DFT results

* monoclinic HgC$_{3}$NH$_{10}$I$_{3}$ (P2$_{1}$/c), neutral I vacancy, I-rich: r²SCAN+rVV10 E$_{form}$ 1.75 eV
* monoclinic MgAlO(PO$_{4}$) (P2$_{1}$/c): HSE06 hybrid DFT calculated minimum direct energy gap 7.11 eV